First-principles data

We ran r²SCAN on monoclinic F5 O7 V6 (C2) (remark: doubtful: it includes the strain energy of another functional's geometry) and found that its energy relative to the Amm2 order with 62% unlike pairs is -60.46 meV/atom.